DFT results

compound & symmetry & theory & volume [Å3/atom] \\
\hline
Co4Ag4Cu3Ru & Cm & DFT (r2SCAN) & 13.7 \\
ordered GeSe₀.₅Te₀.₅ & Pmc2₁ & r2SCAN+rVV10 & 26.2 \\
ordered CdAl₀.₂₅Ga₀.₇₅AsS & R3m & DFT (r2SCAN) & 23.9 \\
CsKNa2Te2 & P21/m & MACE-MPA-0 (machine-learned potential) & 38.2 \\
AuPtFe₂ & P4/mmm & EAM (force field) & 13.5 \\
Cu₈AgPt₃ & C2/m & DFT (r2SCAN) & 13.0 \\
Ir2Sb2TeS & P21 & DFT (r2SCAN) & 20.7 \\
CoSi & Pnma & DFT (r2SCAN) & 11.4 \\